First-principles data

formula, space group, method, result
La8CoPt2, "C2/m, No. 12", DFT-r2SCAN, states at Fermi level with spin-orbit coupling 0.90 per eV per atom; cohesive energy with spin-orbit coupling 4.63 eV/atom
Sr2Ni3Sb4, "P-4m2, No. 115", DFT-r2SCAN, states at Fermi level with spin-orbit coupling 0.47 per eV per atom
Y6Au5, Immm, DFT-r2SCAN, states at Fermi level with spin-orbit coupling 0.63 per eV per atom
WRh3Ir2, "Pmmn, No. 59", DFT-r2SCAN, states at Fermi level with spin-orbit coupling 0.93 per eV per atom; cohesive energy with spin-orbit coupling 6.21 eV/atom
Mg2Pt2ZnSi, "Ibam, No. 72", DFT-r2SCAN, states at Fermi level with spin-orbit coupling 0.35 per eV per atom; cohesive energy with spin-orbit coupling 3.95 eV/atom
Er5Ir4Si10, P4/mbm, DFT-r2SCAN, states at Fermi level with spin-orbit coupling 0.36 per eV per atom
YbNb3O6, "P6322, No. 182", DFT-r2SCAN, states at Fermi level with spin-orbit coupling 0.52 per eV per atom
Sc6CoSn2, "P-62m, No. 189", DFT-r2SCAN, states at Fermi level with spin-orbit coupling 0.77 per eV per atom
Ti3AuC2, "P63/mmc, No. 194", DFT-r2SCAN, states at Fermi level with spin-orbit coupling 0.50 per eV per atom
Ta2PdSe4S2, C2/m, r²SCAN+rVV10, states at Fermi level with spin-orbit coupling 0.15 per eV per atom
La2CoIr4P3, "P-4m2, No. 115", DFT-r2SCAN, states at Fermi level with spin-orbit coupling 0.44 per eV per atom; cohesive energy with spin-orbit coupling 5.75 eV/atom
AgGa2Sn2, P4/mbm, DFT-r2SCAN, states at Fermi level with spin-orbit coupling 0.41 per eV per atom
Sr2Cu3AuGa4, "P-4m2, No. 115", DFT-r2SCAN, states at Fermi level with spin-orbit coupling 0.43 per eV per atom
YPdPtAl, "P-3m1, No. 164", DFT-r2SCAN, states at Fermi level with spin-orbit coupling 0.51 per eV per atom
Ir4PtGa5, "P4/mmm, No. 123", DFT-r2SCAN, states at Fermi level with spin-orbit coupling 0.22 per eV per atom
Ti13Bi3, "Amm2, No. 38", DFT-r2SCAN, states at Fermi level with spin-orbit coupling 0.57 per eV per atom
K2AgPa2Se6, "C2/c, No. 15", r²SCAN+rVV10, states at Fermi level with spin-orbit coupling 0.67 per eV per atom
CrMnPt2, "Pmmm, No. 47", DFT-r2SCAN, states at Fermi level with spin-orbit coupling 0.56 per eV per atom; cohesive energy with spin-orbit coupling 4.85 eV/atom
YTaCo, "P4/nmm, No. 129", DFT-r2SCAN, states at Fermi level with spin-orbit coupling 0.82 per eV per atom; cohesive energy with spin-orbit coupling 5.51 eV/atom
FeRuIrAl, "F-43m, No. 216", DFT-r2SCAN, states at Fermi level with spin-orbit coupling 0.43 per eV per atom; cohesive energy with spin-orbit coupling 5.72 eV/atom
HfNb3Al2C2, "P3m1, No. 156", DFT-r2SCAN, states at Fermi level with spin-orbit coupling 0.37 per eV per atom; cohesive energy with spin-orbit coupling 6.58 eV/atom
Y6MnTe2, P-62m, r²SCAN+rVV10, states at Fermi level with spin-orbit coupling 0.56 per eV per atom
La2NiIr3, R-3m, DFT-r2SCAN, states at Fermi level with spin-orbit coupling 0.60 per eV per atom; cohesive energy with spin-orbit coupling 5.92 eV/atom
Cr4SnTe8, "R-3m, No. 166", r²SCAN+rVV10, states at Fermi level with spin-orbit coupling 0.32 per eV per atom